First-principles data

At the HSE06 ΔSCF level, a Si atom (bonded to 3 N at 1.64 to 1.71 Å; 1.9 Å from the defect's centre; 4.5 Å into the amorphous Si3N4 from the interface at the N face (000-1) of GaN) at an N vacancy (charge +3; 5.3 Å into the amorphous Si3N4 from the interface at the N face (000-1) of GaN) in a stack of Si3N4 on the polar faces of GaN (remark: atoms' shifts narrowly missed their lab check; one small model of the interface; includes a wider rearrangement of the stack; the frozen core made Si's shifts 12% too large in test molecules) shows a core-level Si 2p binding-energy shift (relative to the same atom without the defect) of 1.53 eV.
At the r2SCAN ΔSCF on HSE06 geometries level, a Si atom (bonded to 3 C at 2.13 to 2.18 Å and 3 Si at 2.49 to 2.56 Å; 1.2 Å from the defect's centre; 3.4 Å into the 4H-SiC from the interface at the Si face (0001) of 4H-SiC) at a C vacancy (charge -2; 3.8 Å into the 4H-SiC from the interface at the Si face (0001) of 4H-SiC) in a stack of SiO2 on the polar planes of SiC (4H polytype) (remark: atoms' shifts narrowly missed their lab check; one small model of the interface; the frozen core made Si's shifts 12% too large in test molecules) shows a core-level Si 2p binding-energy shift (relative to the mean line inside the 4H-SiC without the defect) of -1.37 eV.
At the PBEsol ΔSCF on HSE06 geometries level, a Si atom (bonded to 1 O at 1.87 Å and 3 Si at 2.34 to 2.38 Å; 2.5 Å from the defect's centre; 0.8 Å into the Si0.75Ge0.25 from the interface) at interstitial H (charge +1; 1.2 Å into the amorphous SiO2 from the interface) in a stack of SiO2-capped Si0.75Ge0.25(110) pseudomorphically strained to silicon (remark: atoms' shifts narrowly missed their lab check; one small model of the interface; the frozen core made Si's shifts 12% too large in test molecules) shows a core-level Si 2p binding-energy shift (relative to the mean line inside the Si0.75Ge0.25 without the defect) of 1.35 eV, an initial-state part of the Si 2p shift (relative to the mean line inside the Si0.75Ge0.25 without the defect) of 1.24 eV and a final-state (screening) part of the Si 2p shift (relative to the mean line inside the Si0.75Ge0.25 without the defect) of 0.11 eV.
At the r2SCAN ΔSCF on HSE06 geometries level, a Si atom (bonded to 4 N at 1.71 to 1.78 Å; 3.4 Å from the defect's centre; 3.2 Å into the amorphous Si3N4 from the interface at the N face (000-1) of Al0.25Ga0.75N) at an N vacancy (charge +3; 4.0 Å into the amorphous Si3N4 from the interface at the N face (000-1) of Al0.25Ga0.75N) in a stack of Si3N4/Al0.25Ga0.75N (polar faces) (remark: atoms' shifts narrowly missed their lab check; one small model of the interface; the frozen core made Si's shifts 12% too large in test molecules) shows a core-level Si 2p binding-energy shift (relative to the mean line inside the amorphous Si3N4 without the defect) of 1.06 eV.
According to r2SCAN ΔSCF on HSE06 geometries, a Si atom (bonded to 1 O at 1.64 Å and 3 Si at 2.34 to 2.38 Å; 3.2 Å from the defect's centre; 1.0 Å into the Si from the interface) at interstitial H (charge +1; 1.7 Å into the Si from the interface) in a stack of SiO2 on Si(110) (remark: atoms' shifts narrowly missed their lab check; one small model of the interface; the frozen core made Si's shifts 12% too large in test molecules) has a core-level Si 2p binding-energy shift (relative to the same atom without the defect) of 0.62 eV.
At the HSE06 ΔSCF on r2SCAN geometries level, the Si-Ga pair (Si_As–Ga_As) in cubic GaAs (charge -1, atom: Si with 4 Ga at 2.38 to 2.45 Å, part of the defect) (remark: such values missed their lab check; one k-point can split like atoms by about 0.3 eV; the frozen core may make Si's shifts 10 to 20% too large) shows a core-level Si 2p binding-energy shift (relative to Si on Ga's site at charge +1) of -2.68 eV.
According to r2SCAN ΔSCF, the vacancy-Si pair (V_Al–Si_Al) in cubic AlAs (charge -2, atom: Si with 4 As at 2.33 to 2.42 Å, part of the defect) (remark: such values missed their lab check; one k-point can split like atoms by about 0.3 eV; the frozen core may make Si's shifts 10 to 20% too large; less sure, as charge may have moved towards the hole) has a core-level Si 2p binding-energy shift (relative to Si on Al's site at charge +1) of -1.11 eV and a final-state (screening) part of the Si 2p shift (relative to Si on Al's site at charge +1) of 0.00 eV.
According to PBEsol ΔSCF on HSE06 geometries, a Si atom (bonded to 1 H at 1.47 Å and 3 O at 1.62 to 1.63 Å; bonded to the added H; 2.6 Å into the amorphous SiO2 from the interface) at interstitial H (charge -1; 3.8 Å into the amorphous SiO2 from the interface) in a stack of amorphous Al2O3 on amorphous SiO2 (remark: atoms' shifts narrowly missed their lab check; one small model of the interface; atoms move off their sites; the frozen core made Si's shifts 12% too large in test molecules) has a core-level Si 2p binding-energy shift (relative to the mean line inside the amorphous SiO2 without the defect) of -1.24 eV, an initial-state part of the Si 2p shift (relative to the mean line inside the amorphous SiO2 without the defect) of -1.14 eV and a final-state (screening) part of the Si 2p shift (relative to the mean line inside the amorphous SiO2 without the defect) of -0.10 eV.
According to HSE06 ΔSCF on r2SCAN geometries, Hf on Al's site next to Si on Al's site in wurtzite AlN in P63mc (charge 0, atom: Si with 4 N at 1.82 to 2.10 Å, part of the defect) (remark: such values missed their lab check; the frozen core may make Si's shifts 10 to 20% too large) has a core-level Si 2p binding-energy shift (relative to Si on Al's site at charge +1) of -1.78 eV.
According to HSE06 ΔSCF, a Si atom (bonded to 3 O at 1.61 to 1.62 Å and 1 N at 1.69 Å; bonded to the added N; 5.2 Å into the amorphous SiO2 from the other interface) at an O vacancy with added NH (charge 0; 6.3 Å into the amorphous SiO2 from the interface) in a stack of amorphous SiO2 on amorphous InGaZnO4 (model 2) (remark: atoms' shifts narrowly missed their lab check; one small model of the interface; the frozen core made Si's shifts 12% too large in test molecules) has a core-level Si 2p binding-energy shift (relative to the mean line inside the amorphous SiO2 without the defect) of -0.41 eV.
At the r2SCAN ΔSCF on HSE06 geometries level, a Si atom (bonded to 2 Si at 2.35 to 2.61 Å and 2 Ge at 2.40 to 2.48 Å; 2.0 Å from the defect's centre; 4.6 Å into the Si0.5Ge0.5 from the interface) at a Si vacancy (charge -2; 3.5 Å into the Si0.5Ge0.5 from the interface) in a stack of epi-Si0.5Ge0.5 on (001) Si with no strain relaxation (remark: atoms' shifts narrowly missed their lab check; one small model of the interface; the frozen core made Si's shifts 12% too large in test molecules) shows a core-level Si 2p binding-energy shift (relative to the same atom without the defect) of -0.69 eV.
According to PBEsol ΔSCF on HSE06 geometries, a Si atom (bonded to 1 H at 1.44 Å and 3 O at 1.59 to 1.60 Å; bonded to the added H; 1.9 Å into the amorphous SiO2 from the interface) at an N vacancy with added 2 H (charge 0; spin moment 1 μB; 0.3 Å into the amorphous SiO2 from the interface) in a stack of SiO2 on (1-100) GaN (remark: atoms' shifts narrowly missed their lab check; one small model of the interface; the mean of any spin-split line; atoms move off their sites; a lower structure may be missing; the frozen core made Si's shifts 12% too large in test molecules) has a core-level Si 2p binding-energy shift (relative to the mean line inside the amorphous SiO2 without the defect) of -0.89 eV.
According to LAK ΔSCF on r2SCAN geometries, a Si atom (bonded to 3 O at 1.63 to 1.66 Å and 1 Si at 2.51 Å; 1.4 Å from the defect's centre; 4.8 Å into the amorphous SiO2 from the electrode's outer plane) at an O vacancy (3.8 Å into the amorphous SiO2 from the electrode's outer plane) in a stack of amorphous SiO2 layer between (0001)-oriented ruthenium electrodes with an additional 1.1 oxygen atoms per square nanometre (remark: atoms' shifts narrowly missed their lab check; one small model of the interface; the shift's zero is unsure by a few tenths of an eV; the frozen core made Si's shifts 12% too large in test molecules) has a core-level Si 2p binding-energy shift (relative to the mean line 3 to 5.5 Å from the metal in the amorphous SiO2 without the defect) of -1.09 eV.
At the PBEsol ΔSCF on HSE06 geometries level, a Si atom (bonded to 1 O at 1.79 Å and 4 N at 1.79 to 2.00 Å; bonded to the added O; 3.2 Å into the amorphous Si3N4 from the interface) at interstitial O (charge -2; 2.6 Å into the amorphous Si3N4 from the interface) in a stack of SiO2 on the Si3N4 substrate (remark: atoms' shifts narrowly missed their lab check; one small model of the interface; the frozen core made Si's shifts 12% too large in test molecules) shows a core-level Si 2p binding-energy shift (relative to the same atom without the defect) of -0.91 eV, an initial-state part of the Si 2p shift (relative to the same atom without the defect) of -0.84 eV and a final-state (screening) part of the Si 2p shift (relative to the same atom without the defect) of -0.07 eV.
According to PBEsol ΔSCF on r2SCAN geometries, Be on C's site next to Si on C's site in C in Fd-3m (charge 0, atom: Si with 6 C at 1.80 to 2.27 Å and 1 Be at 1.95 Å, part of the defect) (remark: such values missed their lab check; one k-point can split like atoms by about 0.3 eV; the frozen core may make Si's shifts 10 to 20% too large) has a core-level Si 2p binding-energy shift (relative to Si on C's site at charge 0) of 0.84 eV.
At the r2SCAN ΔSCF level, the vacancy-Si pair (V_Ga–Si_Ga) in 3C-GaP (charge -2, atom: Si with 4 P at 2.22 to 2.30 Å, part of the defect) (remark: such values missed their lab check; one k-point can split like atoms by about 0.3 eV; the frozen core may make Si's shifts 10 to 20% too large) shows a core-level Si 2p binding-energy shift (relative to Si on Ga's site at charge +1) of -1.06 eV, an initial-state part of the Si 2p shift (relative to Si on Ga's site at charge +1) of -1.06 eV and a final-state (screening) part of the Si 2p shift (relative to Si on Ga's site at charge +1) of 0.00 eV.
According to HSE06 ΔSCF, a Si atom (bonded to 4 O at 1.58 to 1.80 Å; 3.1 Å from the defect's centre; 3.8 Å into the amorphous SiO2 from the interface) at an O vacancy (charge +2; 2.0 Å into the amorphous SiO2 from the interface) in a stack of layer of (001)-oriented m-HfO2 with an amorphous SiO2 underlayer (remark: atoms' shifts narrowly missed their lab check; one small model of the interface; atoms move off their sites; the frozen core made Si's shifts 12% too large in test molecules) has a core-level Si 2p binding-energy shift (relative to the mean line inside the amorphous SiO2 without the defect) of 1.56 eV.
At the r2SCAN ΔSCF on HSE06 geometries level, a Si atom (bonded to 2 O at 1.61 to 1.76 Å and 2 Si at 2.33 to 2.35 Å; 2.4 Å from the defect's centre; 0.5 Å into the Si from the interface) at an O vacancy with added H (charge +3; 0.5 Å into the amorphous HfO2 from the interface) in a stack of HfO2/Si(001) interface (remark: atoms' shifts narrowly missed their lab check; one small model of the interface; includes a wider rearrangement of the stack; atoms move off their sites; the passivant doesn't stay bonded at the defect; the frozen core made Si's shifts 12% too large in test molecules) shows a core-level Si 2p binding-energy shift (relative to the same atom without the defect) of 0.22 eV.
According to PBEsol ΔSCF on HSE06 geometries, a Si atom (bonded to 1 H at 1.62 Å, 2 Si at 2.33 to 2.34 Å and 2 Ge at 2.37 to 2.58 Å; bonded to the added H; 8.9 Å into the Si0.5Ge0.5 from the interface) at interstitial H (charge -1; 7.9 Å into the Si0.5Ge0.5 from the interface) in a stack of SiO2-capped Si0.5Ge0.5(001) pseudomorphically strained to silicon (remark: atoms' shifts narrowly missed their lab check; one small model of the interface; the alloy is an ordered stand-in; the frozen core made Si's shifts 12% too large in test molecules) has a core-level Si 2p binding-energy shift (relative to the same atom without the defect) of -0.42 eV, an initial-state part of the Si 2p shift (relative to the same atom without the defect) of -0.47 eV and a final-state (screening) part of the Si 2p shift (relative to the same atom without the defect) of 0.05 eV.
According to HSE06 ΔSCF, a Si atom (bonded to 1 P at 2.29 Å and 3 Si at 2.36 to 2.44 Å; bonded to the added P; 1.7 Å into the Si from the interface) at a Si dangling bond (backed by three Si) with P in place of the Si (charge 0; 0.7 Å into the Si from the interface) in a stack of Al2O3/Si(001) interface (remark: atoms' shifts narrowly missed their lab check; one small model of the interface; the frozen core made Si's shifts 12% too large in test molecules) has a core-level Si 2p binding-energy shift (relative to the mean line inside the Si without the defect) of 0.50 eV.
At the r2SCAN ΔSCF on HSE06 geometries level, a Si atom (bonded to 4 Si at 2.37 to 2.43 Å; 2.9 Å from the defect's centre; 2.1 Å into the Si from the interface) at interstitial H (charge -1; 1.0 Å into the Si from the interface) in a stack of Si4O5N2/Si(001) interface (remark: atoms' shifts narrowly missed their lab check; one small model of the interface; a bond of the stack has broken; the frozen core made Si's shifts 12% too large in test molecules) shows a core-level Si 2p binding-energy shift (relative to the same atom without the defect) of -0.48 eV.
According to HSE06 ΔSCF on r2SCAN geometries, the F-S pair (F_i–S_C) in 4H-SiC (4H polytype, charge +1, on the C site with 4 Si at 1.88 to 1.90 Å, atom: Si with 3 C at 1.87 to 1.88 Å, 1 F at 1.91 Å and 1 S at 2.25 Å, 1.9 Å from the defect) (remark: such values missed their lab check; the frozen core may make Si's shifts 10 to 20% too large) has a core-level Si 2p binding-energy shift (relative to the same site in the perfect crystal) of 1.14 eV and a core-level Si 2p binding-energy shift (relative to the mean over Si's sites in the perfect crystal) of 1.16 eV.
At the HSE06 ΔSCF level, a Si atom (bonded to 4 N at 1.66 to 1.82 Å; 2.3 Å from the defect's centre; 4.6 Å into the amorphous Si3N4 from the interface) at interstitial H (charge +1; 3.3 Å into the amorphous Si3N4 from the interface) in a stack of Si3N4/Si(111) interface (remark: atoms' shifts narrowly missed their lab check; one small model of the interface; the frozen core made Si's shifts 12% too large in test molecules; includes this model's interface dipole) shows a core-level Si 2p binding-energy shift (relative to the mean line inside the Si without the defect) of 3.27 eV.
At the r2SCAN ΔSCF on HSE06 geometries level, an added Si atom (bonded to 3 N at 1.70 to 1.71 Å; 1.4 Å into the GaN from the interface at the Ga face (0001) of GaN) at a Ga dangling bond (backed by three N) with Si in place of the Ga (charge +2; 1.4 Å into the GaN from the interface at the Ga face (0001) of GaN) in a stack of Al2SiO5 on (0001) GaN (remark: atoms' shifts narrowly missed their lab check; one small model of the interface; the frozen core made Si's shifts 12% too large in test molecules; includes this model's interface dipole) shows a core-level Si 2p binding-energy shift (relative to the mean line inside the amorphous Al2SiO5 without the defect) of 1.04 eV.
According to r2SCAN ΔSCF on HSE06 geometries, a Si atom (bonded to 1 O at 1.61 Å, 1 Br at 2.23 Å and 2 Ge at 2.36 to 2.37 Å; bonded to the added Br; 0.4 Å into the Si0.75Ge0.25 from the Si0.75Ge0.25/SiO2 interface at the channel's lower face) at a Si dangling bond (backed by two Ge and one O) with added Br (charge 0; 0.6 Å into the amorphous SiO2 from the Si0.75Ge0.25/SiO2 interface at the channel's lower face) in a stack of HfO2/SiO2 on Si0.75Ge0.25(001) strained to Si (remark: atoms' shifts narrowly missed their lab check; one small model of the interface; the alloy is an ordered stand-in; the frozen core made Si's shifts 12% too large in test molecules) has a core-level Si 2p binding-energy shift (relative to the mean line inside the Si0.75Ge0.25 without the defect) of 1.73 eV.
At the r2SCAN ΔSCF on HSE06 geometries level, a Si atom (bonded to 1 F at 1.60 Å, 1 O at 1.65 Å, 1 Si at 2.32 Å and 1 Ge at 2.33 Å; bonded to the added F; 0.8 Å into the Si0.5Ge0.5 from the Si0.5Ge0.5/SiO2 interface at the channel's upper face) at a Si dangling bond (backed by one Ge, one O and one Si) with added F (charge 0; 0.2 Å into the Si0.5Ge0.5 from the Si0.5Ge0.5/SiO2 interface at the channel's upper face) in a stack of HfO2 with an interfacial layer of SiO2 on Si0.5Ge0.5(001) strained to match silicon (remark: atoms' shifts narrowly missed their lab check; one small model of the interface; the alloy is an ordered stand-in; the frozen core made Si's shifts 12% too large in test molecules) shows a core-level Si 2p binding-energy shift (relative to the same atom without the defect) of 0.91 eV.
At the HSE06 ΔSCF on r2SCAN geometries level, a La-on-Zr substitution in tetragonal ZrSiO4 in I41/amd (charge -1, atom: Si with 4 O at 1.61 to 1.63 Å, 3.1 Å from the defect) (remark: such values missed their lab check; the frozen core may make Si's shifts 10 to 20% too large) shows a core-level Si 2p binding-energy shift (relative to the perfect crystal) of -0.46 eV.
According to r2SCAN ΔSCF, the Si-Hf pair (Si_Y–Hf_Y) in cubic Y2O3 in Ia-3 (charge -2, on the Y site with 6 O at 2.25 to 2.33 Å and the Y site with 6 O at 2.28 Å, atom: Si with 2 O at 1.77 to 1.81 Å, part of the defect) (remark: such values missed their lab check; the frozen core may make Si's shifts 10 to 20% too large) has a core-level Si 2p binding-energy shift (relative to Si on Y's site at charge +1) of -4.23 eV, an initial-state part of the Si 2p shift (relative to Si on Y's site at charge +1) of -3.09 eV and a final-state (screening) part of the Si 2p shift (relative to Si on Y's site at charge +1) of -1.14 eV.
At the r2SCAN ΔSCF on HSE06 geometries level, a Si atom (bonded to 3 O at 1.53 to 1.55 Å; 2.0 Å from the defect's centre; 3.5 Å into the amorphous SiO2 from the interface) at an O vacancy (charge +2; 3.1 Å into the amorphous SiO2 from the interface) in a stack of amorphous SiO2 with an amorphous Hf0.5Zr0.5O2 overlayer (remark: atoms' shifts narrowly missed their lab check; one small model of the interface; includes a wider rearrangement of the stack; a final state kept from drawing electrons into an empty level; the frozen core made Si's shifts 12% too large in test molecules) shows a core-level Si 2p binding-energy shift (relative to the same atom without the defect) of 1.94 eV.
At the r2SCAN ΔSCF on HSE06 geometries level, a Si atom (bonded to 3 O at 1.62 to 1.67 Å and 1 Si at 2.51 Å; 1.4 Å from the defect's centre; 2.4 Å into the amorphous SiO2 from the Si/SiO2 interface at the channel's upper face) at an O vacancy (charge 0; 2.2 Å into the amorphous SiO2 from the Si/SiO2 interface at the channel's upper face) in a stack of film of ZrO2 on SiO2-covered Si(001) (remark: atoms' shifts narrowly missed their lab check; one small model of the interface; the frozen core made Si's shifts 12% too large in test molecules) shows a core-level Si 2p binding-energy shift (relative to the same atom without the defect) of -0.73 eV.
According to HSE06 ΔSCF on r2SCAN geometries, the H-Si pair (H_i–Si_La) in hexagonal La2O3 in P-3m1 (charge 0, atom: Si with 4 O at 1.65 to 1.68 Å, part of the defect) (remark: such values missed their lab check; the frozen core may make Si's shifts 10 to 20% too large) has a core-level Si 2p binding-energy shift (relative to Si on La's site at charge +1) of -0.05 eV.
According to PBEsol ΔSCF on r2SCAN geometries, the Si-Ca pair (Si_Al–Ca_Al) in α-Al2O3 (charge -2, atom: Si with 3 O at 1.67 to 1.74 Å, part of the defect) (remark: such values missed their lab check; the frozen core may make Si's shifts 10 to 20% too large) has a core-level Si 2p binding-energy shift (relative to Si on Al's site at charge +1) of -3.60 eV.